r²SCAN run on wurtzite Zn0.67Mg0.33O with Ce on 4.17% of the cation sites and compensating vacancies on 4.17% of the cation sites, stress-free, one quasi-random Zn28Mg16Ce2O48 cell (remark: not checked against measurements) finished: lattice parameter a = 3.296 angstrom, lattice constant c = 5.085 angstrom
harmonic transition-state theory on r2SCAN+rVV10//rev-vdW-DF2 run on CH4(a) → CH3(a) + H(a) on the Si-terminated (112) face of the tetragonal polymorph of MoSi2 (remark: the same calculation in rev-vdW-DF2 missed its lab check on barriers) finished: log10(k1/s⁻¹), forward step, T = 200 °C = -3.4, log10(k1/s⁻¹), forward step, T = 300 °C = -1.0, log10(k1/s⁻¹), forward step, T = 400 °C = 0.6, log10 of the site-normalized backward rate constant in s⁻¹ at unit coverages, 300 °C = -7.0, common logarithm of the reaction probability per molecule striking the surface from the gas at 300 °C = -12.3
HSE06 ΔSCF run on amorphous HfO2 on amorphous In3GaZn2O8, Zn atom (bonded to 3 O at 1.91 to 2.01 Å and 1 N at 2.07 Å; bonded to the added N; 1.4 Å into the amorphous In3GaZn2O8 from the interface) at N on O's site with added H (charge 0; 2.4 Å into the amorphous In3GaZn2O8 from the interface) in a stack (remark: atoms' shifts narrowly missed their lab check; one small model of the interface; a lower structure may be missing) finished: EB(Zn 2p, with defect) − EB(Zn 2p, same atom without defect) = 0.15 eV
r2SCAN+rVV10 run on (0001) face of 4H-SiC with each surface silicon capped by a single hydrogen atom, band of the antisymmetric deformation of CH3 bonded to Si (6 modes per cell) at the reacting site after the step Si-H* + SiMe3(NMe2) → Si-SiMe3* + HNMe2, simulation cell of 1.0 nm² (remark: the product may have lower forms) finished: intensity-weighted band center in the harmonic approximation = 1446 cm-1, harmonic wavenumber with deuterium substituted for hydrogen = 1044 cm-1
transition-state theory on r2SCAN+rVV10 run on HfAl2O5 in non-crystalline form, reaction Al-O + NH3 → Al-NH2 + H-O of one molecule with one Al-O bond, at one 1.83 Å bond picked for a low transition state and for a low product, with the attacked Al bonded to 4 O, and the leaving O to 2 Al and 1 Hf at angles of 109° and 132° to the bond (remark: not checked against measurements; a learned potential made the glass; other bonds change too; the search is unsure in glasses with a metal; no tunnelling or back reaction) finished: common logarithm of the rate per bond in s⁻¹ at sorption equilibrium with 1 bar of gas at 400 °C = -5.4, common logarithm of the rate per bond in s⁻¹ at sorption equilibrium with 1 bar of gas at 900 °C = -1.2
transition-state theory on optB88-vdW//r2SCAN+rVV10 run on bare C54-TiSi2(001) slab, reaction MoO2Cl2 → MoOCl2* + O* at a full inhibitor layer of aniline (bound by aniline → C6H6N* + H*; 4.5 per nm²), in-plane cell area 1.57 nm², pressure of the gas 10 Pa (remark: not checked against measurements; from a constrained structure, not a true saddle; the slab has a lower form; the top may be a constrained point on the way into the layer; with estimated vibrations) finished: lg(k/s⁻¹) for the reaction starting from the adsorbed state, 400 °C = 1.9
HSE06 + Boltzmann transport with a constant mean free path run on rutile NbO2 in P42/mnm, r2SCAN structure (remark: not checked against measurements; the lattice has imaginary phonons at 295 K in one or more functionals) finished: [ρ(B) − ρ(0)]/ρ(0) (orbital, B ⊥ J, mean of three axes, Bλ = 100 T nm) = 0.23 %, [ρ(B) − ρ(0)]/ρ(0) (orbital, B ⊥ J, mean of three axes, Bλ = 1000 T nm) = 14 %, orbital magnetoresistance with field parallel to current (average of three axes, B times mean free path = 100 T nm) = 0.077 %, orbital magnetoresistance with field parallel to current (average of three axes, B times mean free path = 1000 T nm) = 3.3 %
GGA-PBEsol run on 180° domain wall parallel to (11-20) in GaN (wurtzite, P6_3mc), (11-20) armchair IDB, εxx = εyy = +1% with z ∥ c (remark: not checked against measurements) finished: domain wall formation energy per unit area = 348.5 mJ/m², Peierls barrier of the domain wall per unit area = 282.0 mJ/m², difference in polarization between the domains on either side of the wall = 260.1 μC/cm²